{"compound": "PtNiGa", "space_group": "C2/m", "method": "r2SCAN", "density of electronic states g(E) within roughly 0.2 eV on either side of the Fermi level [states/eV per atom]": 0.432}
{"compound": "(110)-oriented Ti2NbIn surface", "space_group": "No. 123", "system": "4.7 Å thick layer", "method": "HSE06", "density of electronic states g(E) within roughly 0.2 eV on either side of the Fermi level [states/eV per atom]": 0.851}
{"compound": "(001)-oriented Nb4Au surface", "space_group": "No. 12", "system": "21.7 Å thick layer", "method": "LDA", "density of electronic states g(E) within roughly 0.2 eV on either side of the Fermi level [states/eV per atom]": 0.945}
{"compound": "(101)-oriented Au2Sn surface", "space_group": "No. 139", "system": "17.0 Å thick layer", "method": "HSEsol", "density of electronic states g(E) within roughly 0.2 eV on either side of the Fermi level [states/eV per atom]": 0.289}
{"compound": "titanium diselenide (TiSe2)", "space_group": "No. 166", "system": "isolated sheet, 1-layer", "method": "LDA", "density of electronic states g(E) within roughly 0.2 eV on either side of the Fermi level [states/eV per atom]": 0.329}
{"compound": "(100)-oriented TiTa2Si2 surface", "space_group": "No. 127", "system": "6.6 Å thick layer", "method": "HSE06", "density of electronic states g(E) within roughly 0.2 eV on either side of the Fermi level [states/eV per atom]": 0.648}
{"compound": "gallium (Ga)", "system": "(010) slab, ~12 Å thick, outermost Ga replaced by In", "method": "vdW-DF-cx", "remark": "doubtful", "density of electronic states g(E) within roughly 0.2 eV on either side of the Fermi level [states/eV per atom]": 0.398}
{"compound": "(0001)-oriented Mg2PtSn surface", "space_group": "No. 194", "system": "12.6 Å thick layer", "method": "rMS-RPBEl", "remark": "doubtful", "density of electronic states g(E) within roughly 0.2 eV on either side of the Fermi level [states/eV per atom]": 0.306}
{"compound": "(100)-oriented LaIrSbO surface", "space_group": "No. 129", "system": "12.6 Å thick layer", "method": "HSEsol+SOC", "density of electronic states g(E) within roughly 0.2 eV on either side of the Fermi level [states/eV per atom]": 0.158}
{"compound": "CeCoGeH", "space_group": "P4/nmm", "method": "r2SCAN", "density of electronic states g(E) within roughly 0.2 eV on either side of the Fermi level [states/eV per atom]": 0.976}
{"compound": "TaPt2Ni", "space_group": "No. 59", "method": "r2SCAN", "density of electronic states g(E) within roughly 0.2 eV on either side of the Fermi level [states/eV per atom]": 0.487}
{"compound": "Ir2CoZn", "system": "(100) slab, ~9 Å thick, outermost Co replaced by Ni", "method": "r2SCAN", "remark": "doubtful", "density of electronic states g(E) within roughly 0.2 eV on either side of the Fermi level [states/eV per atom]": 0.789, "spin polarization P close to the Fermi level [%]": -6.36, "maximum local spin moment [μ_B]": 1.805}